Calculated properties

According to ωB97X-D3(BJ), gaseous LaCl2(OtBu)⁺ (doublet, cation of: (tert-butoxo)dichlorolanthanum) has a center–ligand internuclear distance R(La–Cl) of 2.530 angstrom, a r(La-O) of 2.395 angstrom, a θ(Cl–La–Cl) of 112 deg, a θ_min(Cl–La–O) of 95 deg and a largest Cl–La–O bond angle of 100 deg.